| crystal | space group | case | method | remark | result |
|---|---|---|---|---|---|
| YSc5P6 | C2/m | - | DFT-PBEsol | - | energy of formation -1.6 eV/atom |
| MoRh2Co | I4/mmm | (100) surface, 3.8 Å film | PBEsol+DMFT | - | largest lasting moment of a d shell in the paramagnet 1.309 μB; largest instantaneous moment of a d shell 1.859 μB; mass enhancement of the quasiparticles 2.834 |
| Pb4S3Se | P21/m | (010) surface, 8.4 Å film | DFT-HSE06 | - | calculated band gap 2.0 eV |
| Hf2S2SeTe | Pm | In-for-Hf substitution (next to 2 S, 2 Se and 2 Te), 1/8 substitution | r2SCAN+rVV10 | doubtful: it includes the strain energy of another functional's geometry | substitution energy 3.4 eV |
| Pb6SSe3Te2 | C2/m | - | DFT-HSE06 | doubtful: it includes the strain energy of another functional's geometry | energy of formation -0.5 eV/atom |
| Ti6V2CN3 | Cm | P substituting for N (site 2 of 3), 16.7% P | DFT-HSE06 | - | density of states within about 0.4 eV of the Fermi level 0.413 states/eV per atom |
| Ba2NbO6Sn | Fm-3m | - | DFT-PBEsol | - | bulk modulus 138 GPa |
| AgPdSc | Cmcm | neutral vacant Ag site, periodic cell with 36 atoms | optB88-vdW | - | density of states within about 0.4 eV of the Fermi level 0.510 states/eV per atom |